Simulation summary

Q: What does LC-ωPBE-D3(BJ)/SMD//B3LYP-D4 with no outer waters give for the aqueous equilibrium [WO2(C2H4O2)(OH)2(H2O)] + C2H4O2 ⇌ [WO2(C2H4O2)2(OH)2] + H2O (ligand, in any protonation state: acetate) (remark: not checked against measurements, and ωB97M-V/SMD's mean absolute error on binding constants is 8.1 log units)?
A: The decimal logarithm of the equilibrium constant K at 25 °C is -1.8.

Task: estimate the LC-ωPBE-D3(BJ)/SMD//B3LYP-D4 result for the aqueous-phase reaction of HF2⁻/NH4⁺ with the low-k OSG model cluster Si(CH3)3–OSiH3 that breaks the Si–O bond (3 further explicit waters, etchant at 1 mol/L, its parts already together, direct path with no adduct) (remark: this method missed its lab check).
Answer: Gibbs energy of activation at 25 °C taken as the largest increase from the reactants or any preceding minimum 77.9 kJ/mol and log10 of the Eyring rate constant per bond (s⁻¹) at 25 °C and 1 M preassociated etchant -0.9